First-principles data

[r2SCAN] ScLiS₂ (space group R-3m, No. 166), at a temperature of 300 K: cubic forces at classical thermal displacements percent of harmonic = 19, four phonon percent of heat carrying phonons scattering = 18, tunnelling percent of conductivity = 4